Calculated properties

W substituting for S in free-standing monolayer 2H-MoS2 / rev-vdW-DF2 (remark: such values missed their lab check) / charge-state transition level (2+/1+) referenced to the VBM -0.46 eV / charge-state transition level (2+/1+) under the CBM 2.18 eV / (+2/+1) transition level referenced to vacuum -6.62 eV / charge-state transition level (1+/0) referenced to the VBM 0.72 eV / charge-state transition level (1+/0) under the CBM 1.01 eV / (+1/0) transition level referenced to vacuum -5.44 eV
cristobalite-like GeSe2 in I-42d, Y replacing Ge (Y_Ge) / HSE06 (remark: the host's gap may be too narrow; not checked against measurements) / charge-state transition level (1+/1-) referenced to the VBM 0.70 eV / charge-state transition level (1+/1-) under the CBM 1.78 eV
wurtzite GaN, Bi replacing Ga (Bi_Ga) / G₀W₀@r²SCAN + r²SCAN relaxation energies (remark: spin-orbit coupling matters here, and is left out; the host's gap may be too narrow; not converged with the cell's size; not checked against measurements) / charge-state transition level (2+/1+) referenced to the VBM 1.35 eV / charge-state transition level (1+/0) referenced to the VBM 2.07 eV
single N-for-O substitution in amorphous-phase InGaZnO4, O site with d(O–Ga) = 1.84 Å, d(O–Zn) = 1.96 Å, d(O–In) = 2.19 Å in the defect-free cell / HSE06 (remark: a learned potential made the glass; not checked against measurements, and a related check on crystals missed; one site in one model; includes a lasting rearrangement of the glass) / charge-state transition level (1+/1-) referenced to the VBM 1.76 eV
HfO2 in Pca2_1, Re replacing Hf (Re_Hf) / G₀W₀@r²SCAN + r²SCAN relaxation energies (remark: spin-orbit coupling matters here, and is left out; less sure for a partly filled d or f shell; a charge may not be stable; the host's gap may be too narrow; not converged with the cell's size; not checked against measurements) / charge-state transition level (2-/3-) referenced to the VBM 4.96 eV
BN in F-43m, W replacing B (W_B) / G₀W₀@r²SCAN + r²SCAN relaxation energies (remark: spin-orbit coupling matters here, and is left out; less sure for a partly filled d or f shell; a charge may not be stable; an unsure finite-size correction; the host's gap may be too narrow; not converged with the cell's size; not checked against measurements) / charge-state transition level (3+/2+) referenced to the VBM 0.37 eV
3C-GaP, Ti replacing Ga (Ti_Ga), lowest formation energy configuration for each q / r2SCAN (remark: not checked against measurements) / charge-state transition level (1+/0) referenced to the VBM 0.57 eV / d(ET − EV)/dp, +1/0 level -1 meV/GPa / ∂(E_CBM − ε(+1/0))/∂P -18 meV/GPa [measured: GaP (F-43m): defect level above the valence band = 1 eV (for Ti, donor, Ti3+/Ti4+, Ga site, capacitance spectroscopy)]
α-Al2O3, S replacing O (S_O) / HSE06 (remark: the host's gap may be too narrow) / charge-state transition level (4+/2+) referenced to the VBM 1.20 eV / charge-state transition level (4+/2+) under the CBM 6.91 eV / charge-state transition level (2+/0) referenced to the VBM 1.80 eV / charge-state transition level (2+/0) under the CBM 6.31 eV
beta-Ga2O3 in C2/m, Ga vacancy (V_Ga), Ga site with 4 O ligands, mean bond length 1.84 Å, net spin moment 2 μB when the charge is -1 and 1 μB when it is -2, metastable geometry at charge -2 / DD-r²SCAN (remark: one charge is never the lowest (negative U)) / charge-state transition level (1-/2-) referenced to the VBM 3.06 eV / charge-state transition level (1-/2-) under the CBM 2.48 eV
cubic diamond (C), substitutional Fe (Fe_C), spin-polarized, total moment 1 μB at charge state +1 and 0 μB at charge state 0 / HISS (remark: this method missed its lab check) / charge-state transition level (1+/0) referenced to the VBM 0.63 eV / charge-state transition level (1+/0) under the CBM 5.39 eV
alpha-quartz SiO2 in P3_221, C replacing O (C_O), spin-polarized, total moment 1 μB at charge state -1 and 0 μB at charge state -2 / HSE06 / charge-state transition level (1-/2-) referenced to the VBM 5.67 eV / charge-state transition level (1-/2-) under the CBM 2.16 eV
sinoite (Si2N2O), Mn replacing Si (Mn_Si), lowest formation energy configuration for each q / DD-r²SCAN (remark: not checked against measurements) / charge-state transition level (1-/2-) referenced to the VBM 4.47 eV / d(ET − EV)/dp, -1/-2 level 39 meV/GPa / ∂(E_CBM − ε(-1/-2))/∂P 25 meV/GPa
Pd substituting for Te in free-standing monolayer 2H-MoTe2 / HSE06 (remark: the defect holds the carrier little better than the perfect sheet does; such values missed their lab check) / charge-state transition level (1-/2-) referenced to the VBM 1.89 eV / charge-state transition level (1-/2-) under the CBM -0.32 eV / (-1/-2) transition level referenced to vacuum -3.33 eV
wurtzite AlN in P6_3mc, Ru replacing Al (Ru_Al), spin-polarized, total moment 1 μB at charge state 0 and 2 μB at charge state -1 / DD-r²SCAN (remark: the spin is unsure) / charge-state transition level (0/1-) referenced to the VBM 3.92 eV / charge-state transition level (0/1-) under the CBM 2.73 eV
wurtzite BeO, Y replacing Be (Y_Be) / r²SCAN with HSE06 band edges (remark: less sure for a partly filled d or f shell; the host's gap may be too narrow; the carriers may be the host's own; this method missed its lab check) / charge-state transition level (1+/0) referenced to the VBM 7.79 eV / charge-state transition level (1+/0) under the CBM 1.78 eV
Ga vacancy in freestanding monolayer GaS / r²SCAN+rVV10 + spin-orbit coupling (remark: such values missed their lab check) / charge-state transition level (1+/1-) referenced to the VBM 0.62 eV / charge-state transition level (1+/1-) under the CBM 2.18 eV / (+1/-1) transition level referenced to vacuum -5.87 eV
Ni_Hf point defect in suspended monolayer 1T-HfS2 / r²SCAN+rVV10 + spin-orbit coupling (remark: such values missed their lab check) / charge-state transition level (2+/1+) referenced to the VBM -0.41 eV / charge-state transition level (2+/1+) under the CBM 1.97 eV / (+2/+1) transition level referenced to vacuum -7.05 eV / charge-state transition level (1+/0) referenced to the VBM -0.63 eV / charge-state transition level (1+/0) under the CBM 2.20 eV / (+1/0) transition level referenced to vacuum -7.28 eV
Se_Hf point defect in suspended monolayer 1T-HfSe2 / r²SCAN+rVV10 (remark: such values missed their lab check) / charge-state transition level (0/2-) referenced to the VBM 1.21 eV / charge-state transition level (0/2-) under the CBM -0.26 eV / (0/-2) transition level referenced to vacuum -4.69 eV
P on Se's site in free-standing monolayer 2H-MoSe2 / HSE06 (remark: such values missed their lab check) / charge-state transition level (0/1-) referenced to the VBM 0.69 eV / charge-state transition level (0/1-) under the CBM 1.28 eV / (0/-1) transition level referenced to vacuum -5.03 eV
GeSi3 in P-4m2, Er replacing Si (Er_Si), ordered alloy, host site 2g (neighbors: 2 × Si, 2 × Ge, ⟨d⟩ = 2.38 Å) / G₀W₀@r²SCAN + r²SCAN relaxation energies (remark: a charge may not be stable; not converged with the cell's size; not checked against measurements; 4f levels left out) / charge-state transition level (1+/0) referenced to the VBM 0.32 eV / charge-state transition level (0/1-) referenced to the VBM 0.48 eV
(CO)_Se in free-standing monolayer InSe / HSE06 (remark: the same atoms are lower as another defect; such values missed their lab check) / charge-state transition level (1-/2-) referenced to the VBM 2.64 eV / charge-state transition level (1-/2-) under the CBM -0.37 eV / (-1/-2) transition level referenced to vacuum -3.80 eV
C_S adjacent to V_S in the same S plane, free-standing 2H-WS2 single layer / dielectric-dependent range-separated hybrid r²SCAN (remark: such values missed their lab check) / charge-state transition level (1-/2-) referenced to the VBM 2.82 eV / charge-state transition level (1-/2-) under the CBM 0.11 eV / (-1/-2) transition level referenced to vacuum -3.61 eV
4H-SiC, Co replacing Si (Co_Si), lattice site of multiplicity 2 and Wyckoff letter b, bonded to 4 C, bond lengths averaging 1.89 Å / DD-RSH-CAM (remark: less sure for a partly filled d or f shell; this method missed its lab check) / charge-state transition level (1+/0) referenced to the VBM 0.69 eV / charge-state transition level (1+/0) under the CBM 2.65 eV / charge-state transition level (0/1-) referenced to the VBM 1.00 eV / charge-state transition level (0/1-) under the CBM 2.34 eV / charge-state transition level (1-/2-) referenced to the VBM 1.83 eV / charge-state transition level (1-/2-) under the CBM 1.51 eV
HfZrO4 in Pc, Co replacing Hf (Co_Hf), spin state with total moment 2 μB for defect charge +1 and 3 μB for defect charge 0, metastable form of the defect at charge 0 / HSE06 (remark: the same atoms are lower as another defect) / charge-state transition level (1+/0) referenced to the VBM 0.95 eV / charge-state transition level (1+/0) under the CBM 4.67 eV
Si2CN4 in Aea2, As replacing C (As_C) / r²SCAN with HSE06 band edges + a polaron self-interaction correction (remark: the host's gap may be too narrow; this method missed its lab check) / charge-state transition level (0/1-) referenced to the VBM 2.53 eV / charge-state transition level (0/1-) under the CBM 3.24 eV
CuAu-I GaAlAs2, Cl interstitial defect (Cl_i), alloy with an ordered atomic arrangement / r²SCAN with HSE06 band edges (remark: a lower state may be missing) / charge-state transition level (1+/1-) referenced to the VBM 0.95 eV / charge-state transition level (1+/1-) under the CBM 0.90 eV
zinc-blende SiGe, Pt replacing Si (Pt_Si), ordered phase of the alloy, minimum-energy defect configuration at each q / HSE06 (remark: the same atoms are lower as another defect; the spin is unsure; not checked against measurements) / charge-state transition level (0/1-) referenced to the VBM 0.77 eV / d(ET − EV)/dp, 0/-1 level 4 meV/GPa / ∂(E_CBM − ε(0/-1))/∂P -21 meV/GPa
InAl7N8 in Cm, Ta replacing Al (Ta_Al), ordered alloy, Wyckoff position 4b, coordinated by 4 N at an average distance of 1.90 Å / DD-RSH-CAM (remark: spin-orbit coupling matters here, and is left out; less sure for a partly filled d or f shell) / charge-state transition level (2+/1+) referenced to the VBM 3.63 eV / charge-state transition level (2+/1+) under the CBM 1.59 eV / charge-state transition level (1+/0) referenced to the VBM 4.34 eV / charge-state transition level (1+/0) under the CBM 0.89 eV
anatase (TiO2), Cr replacing Ti (Cr_Ti), lowest formation energy configuration for each q / HSE06 (remark: not checked against measurements) / charge-state transition level (0/1-) referenced to the VBM 1.85 eV / d(ET − EV)/dp, 0/-1 level 11 meV/GPa / ∂(E_CBM − ε(0/-1))/∂P -13 meV/GPa
diamond-cubic Ge, substitutional Pt (Pt_Ge) / r²SCAN with HSE06 band edges (remark: an unsure finite-size correction; spin-orbit coupling matters here, and is left out; less sure for a partly filled d or f shell; this method missed its lab check) / charge-state transition level (0/1-) referenced to the VBM 0.48 eV / charge-state transition level (0/1-) under the CBM 0.28 eV [measured: Ge (Fd-3m): defect level above the valence band = 0.04 eV (for Pt, acceptor, first of three levels), defect level below the conduction band = 0.2 eV (for Pt, acceptor, substitutional, upper level, Hall effect)]
C-type Sc2O3, P interstitial defect (P_i) / DD-RSH-CAM (remark: a lower state may be missing; the host's gap may be too wide; this method missed its lab check) / charge-state transition level (3+/1+) referenced to the VBM 4.51 eV / charge-state transition level (3+/1+) under the CBM 2.77 eV / charge-state transition level (1+/1-) referenced to the VBM 4.81 eV / charge-state transition level (1+/1-) under the CBM 2.47 eV
Ge on Sn's site beside a vacancy of S in free-standing monolayer 1T-SnS2 / dielectric-dependent range-separated hybrid r²SCAN (remark: such values missed their lab check) / charge-state transition level (0/1-) referenced to the VBM 3.12 eV / charge-state transition level (0/1-) under the CBM 0.47 eV / (0/-1) transition level referenced to vacuum -4.91 eV / charge-state transition level (1-/2-) referenced to the VBM 3.47 eV / charge-state transition level (1-/2-) under the CBM 0.11 eV / (-1/-2) transition level referenced to vacuum -4.55 eV